gaseous InF3(CO)⁻, doublet, anion of: carbonyltrifluoroindium
functional: ωB97X-D3(BJ)
remark: the ion is at best metastable
Hirshfeld charge on In: 0.61 e
charge on each fluorine atom by Hirshfeld partitioning: -0.43 e
charge on the carbonyl ligand from Hirshfeld population analysis: -0.31 e
unpaired spin population on indium from Hirshfeld analysis: 0.23
Hirshfeld N$_α$ − N$_β$ for each F atom: 0.04
Hirshfeld spin population on the carbonyl ligand: 0.68

aminated monoclinic HfO2(001), with 3.8 bridging NH2 and 3.8 bridging OH per nm², surface Hf atom (bonded to 5 O and N, and to Cl of the adsorbate; 1.2 Å below the adsorbate-free surface's top heavy atom) beside reacted SiMe3Cl (split into C3H9Si (on N) and Cl (on Hf)), coverage 0.95 per nm²
functional: PBEsol ΔSCF on r²SCAN+rVV10 geometries
remark: its lab check passed, but had no case like this; the surface is metastable, as it has a lower form; its calibration, in a metal, may not carry over; other products may be lower; less sure for a transition metal in a compound
E$_B$(Hf 4f7/2) (adsorbate-free surface E$_{vac}$ = 0, calibrated to one experimental line): 20.19 eV

H-covered, 2×2-reconstructed InP(001) surface, neutral Ga atom on In's site, a single H on every dimer, surface cell of 1.39 nm²
functional: r²SCAN+rVV10
remark: this method missed its lab check
segregation energy from the tenth atomic layer to the second atomic layer (negative if favourable): 0.04 eV
segregation energy from the tenth atomic layer to the fourth atomic layer (negative if favourable): -0.20 eV
segregation energy from the tenth atomic layer to the sixth atomic layer (negative if favourable): 0.00 eV
segregation energy from the tenth atomic layer to the eighth atomic layer (negative if favourable): -0.06 eV

4H-SiC in P63mc, Pd on Si's site, 4H polytype, hexagonal (h) Si site, charge -1, 3 unpaired electrons, no free-carrier scattering, 1e20 defects/cm³
functional: r²SCAN + T-matrix and Boltzmann transport
remark: this method missed its lab check on dopants that give free carriers; the defect's scattering is probably a little low; leaves out scattering by the defect's spin or reorientation
lattice thermal conductivity perpendicular to the c axis at 300 K: 170 W/m·K
lattice thermal conductivity along the c axis at 300 K: 148 W/m·K

reaction Al(acac)(CH3)* → Al(acac)* + CH3* on Ru(0001), acac: acetylacetonate
functional: harmonic transition-state theory on optB88-vdW//rev-vdW-DF2
remark: the same calculation in rev-vdW-DF2 missed its lab check on barriers
200 °C forward rate constant, log10(k/s⁻¹): 3.4
300 °C forward rate constant, log10(k/s⁻¹): 5.0
400 °C forward rate constant, log10(k/s⁻¹): 6.1
lg(k$_{rev}$/s⁻¹) at 300 °C, site-normalised, unit coverages: 8.5

sphalerite-structure AlN:(Mg,Hf) with 8.33 at.% Mg and 8.33 at.% Hf relative to all cations, σ = 0, single SQS configuration, Al$_{40}$Mg$_4$Hf$_4$N$_{48}$
functional: r²SCAN+rVV10
remark: the same calculation in HSE06 missed its lab check
computed energy gap (counting any defect levels): 2.61 eV

amorphous In-Ga-Zn oxide (In:Ga:Zn = 3:1:1), In atom (bonded to 6 O; to 5 O without the defect; 3.35 Å from the defect) at an O vacancy holding one H (charge +1; as H on metal; the missing O was bonded to 2 In and 1 Zn; nearest metals In at 1.8 Å, Zn at 1.9 Å, In at 2.1 Å, In at 3.3 Å and Zn at 3.4 Å)
functional: HSE06 on r²SCAN geometries
remark: such values missed their lab check, which had only other elements; a learned potential made the glass; includes a lasting rearrangement of the glass; the sign means little, as η is near 1
nuclear quadrupole interaction constant C_Q(¹¹⁵In): 193 MHz

CH$_2$CNHCH$_2$(a) → CH$_2$CNHCH(a) + H(a) on the Co(0001) facet
functional: harmonic transition-state theory on optB88-vdW//rev-vdW-DF2
remark: the same calculation in rev-vdW-DF2 missed its lab check on barriers
200 °C forward rate constant, log10(k/s⁻¹): 9.4
300 °C forward rate constant, log10(k/s⁻¹): 10.1
400 °C forward rate constant, log10(k/s⁻¹): 10.6
lg(k$_{rev}$/s⁻¹) at 300 °C, site-normalised, unit coverages: 8.6

L12 LuAl$_3$
functional: PBEsol
remark: not checked against measurements
A$_{FS}$ (sum of spin-up and spin-down): 24.3 Å⁻²
⟨v$_F$⟩: 9.58 ×10⁵ m/s
density of states at the Fermi level: 0.324 states/(eV atom)

AlCl3I adsorbed on Al/Sc-terminated Al3Sc(111)
functional: r²SCAN+rVV10//rev-vdW-DF2
remark: the same calculation in rev-vdW-DF2 missed its lab check
formation energy (reference phases: Al(s), HCl(g), HI(g), H$_2$(g)): -6.28 eV

the gas-phase dissociative electron attachment e⁻ + nPrCHO → CH2CHO⁻ + C2H5, parent molecule: butanal
functional: B2GP-PLYP-D3(BJ)//ωB97X-D3(BJ)
remark: not checked against measurements
0 K thermochemical threshold energy: 1.60 eV

adsorbed Ta(NH$_2$)(HF)F$_2$ species on the N-terminated (10-11) facet of ε-phase TaN
functional: rev-vdW-DF2
remark: some starts fell apart, so it may be short-lived
d(Ta–N) in the adsorbate: 2.36 Å
longest N-H bond length in the adsorbate: 1.04 Å

Y-doped wurtzite AlN with Y on 33.3% of cation sites, (0001) film, ε$_{xx}$ = ε$_{yy}$ = -3%, single SQS cell (Al$_{32}$Y$_{16}$N$_{48}$), single ferroelectric domain
functional: r²SCAN+rVV10
remark: this method missed its lab check
effective d$_{33}$ of a film clamped by its substrate, along the film normal: 4.78 pm/V

dissociative electron attachment to gas-phase WSF yielding F⁻ and WS
functional: B2GP-PLYP-D3(BJ)//ωB97X-D3(BJ)
remark: not checked against measurements; a ground state's spin is unsure; spin-contaminated
0 K thermochemical threshold energy: 2.60 eV

p(2×2) asymmetric-dimer reconstruction of clean Si(100), C atom (bonded to 2 H, C and S) of intact adsorbed EtSH, adsorption density 0.85 nm⁻²
functional: PBEsol ΔSCF on r²SCAN+rVV10 geometries
remark: not checked against measurements; at best metastable, as a reacted form is lower; less sure, as electrons probably drifted into a level that the hole pulls down
core-level C 1s binding-energy shift (relative to C bonded to 2 H, C and S in gaseous EtSH): -0.94 eV

Cr-doped polar orthorhombic HfO$_2$ (Pca2₁) with Cr on 6.25% of cation sites and charge-compensating vacancies on 1.56% of O sites, σ = 0, single SQS configuration, Hf$_{30}$Cr$_2$O$_{63}$
functional: r²SCAN+rVV10
Z*(Cr), mean: 3.40 e
Z*(Hf), mean: 5.19 e
Z*(O), mean: -2.58 e

a-Al$_2$O$_3$ with F coverage of 7.2 nm⁻², N atom (bonded to N) of intact adsorbed N2O, adsorption density 0.90 nm⁻²
functional: r²SCAN ΔSCF on r²SCAN+rVV10 geometries
remark: its lab check passed, but had no case like this; one small patch, and a learned potential made the glass; the surface is metastable, as it has a lower form; less sure, as electrons probably drifted into a level that the hole pulls down
E$_B$(N 1s) (adsorbate-free surface E$_{vac}$ = 0, calibrated to one experimental line): 409.41 eV

cubic molybdenum (Mo) in Im-3m, no. 229, Al replacing Mo at the coherent twin interface with (112) twin plane
functional: RPBE on r²SCAN geometries
remark: not checked against measurements
segregation energy at the site closest to the fault plane (negative = bound): 0.047 eV
E$_{seg}$ at the most stable site near the fault, negative for binding: -0.016 eV

Al(CH$_3$)$_3$Br* → Al(CH$_3$)$_2$Br* + CH$_3$* step on the Al-terminated (110) facet of γ-TiAl
functional: harmonic transition-state theory on optB88-vdW//rev-vdW-DF2
remark: the same calculation in rev-vdW-DF2 missed its lab check on barriers
200 °C forward rate constant, log10(k/s⁻¹): 4.8
300 °C forward rate constant, log10(k/s⁻¹): 6.0
400 °C forward rate constant, log10(k/s⁻¹): 6.8
lg(k$_{rev}$/s⁻¹) at 300 °C, site-normalised, unit coverages: 2.6

InGaZnO$_4$ (amorphous), reaction Zn-O + HF → Zn-F + H-O of one molecule with one Zn-O bond, attack on Zn in one ZnO4 unit, breaking a representative 1.99 Å bond to O with 3 Zn and 1 In neighbors at 107°, 108° and 126° to that bond
functional: PBE0-D3(BJ) on r²SCAN+rVV10 geometries
remark: a learned potential made the glass
computed band gap E$_g$ at Γ of the pristine host (no molecule present): 3.24 eV

gas-phase ion-pair formation e⁻ + SeMe(NHMe) → SeMe⁻ + NHMe⁺ (rearranged) + e⁻
functional: CCSD(T)//ωB97X-D3(BJ)
remark: not checked against measurements
0 K thermochemical threshold energy: 6.48 eV

Ir(111), with a quarter layer of O in fcc hollows (2×2), surface Ir atom (bonded to 9 Ir, and to F of the adsorbate; 1.2 Å below the adsorbate-free surface's top heavy atom) beside reacted CF2 (split into CF (on Ir and O) and F (on Ir)), coverage 0.98 per nm²
functional: r²SCAN ΔSCF on r²SCAN+rVV10 geometries
remark: its lab check passed, but had no case like this; other products may be lower
Fermi-referenced Ir 4f7/2 XPS binding energy calibrated to a single measured peak: 60.79 eV
Ir 4f7/2 BE shift from the substrate signal: -0.02 eV
Ir 4f7/2 initial-state shift vs. the substrate line: -0.02 eV
Ir 4f7/2 XPS shift due to final-state effects, measured from the substrate's own peak: 0.00 eV

(0001)-oriented graphite, one impact of a neutral 30 eV Ar atom, normal impact on a slab at 0 K, aimed 0.1 Å off center in the widest gap between top atoms, with top C atoms 1.32 and 1.36 Å off the incident axis, signed depth from the topmost host atom, negative outward
functional: r²SCAN molecular dynamics
remark: one trajectory, not a mean
potential energy gained by the system at time 1.1 fs: -0.02 eV
potential energy gained by the system at time 6.5 fs: 0.46 eV
potential energy gained by the system at time 12 fs: 3.78 eV
potential energy gained by the system at time 18.4 fs: 14.34 eV
potential energy gained by the system at time 20 fs: 16.63 eV
potential energy gained by the system at time 43.9 fs: 18.81 eV

Al(N(CH3)2)Cl2 adsorbed on Al-terminated RuAl(100)
functional: RPBE//rev-vdW-DF2
remark: the same calculation in rev-vdW-DF2 missed its lab check
adsorption energy (negative values indicate binding): -1.67 eV
formation energy referenced to solid Al and gas-phase CH$_4$, NH$_3$, HCl and H$_2$: -1.65 eV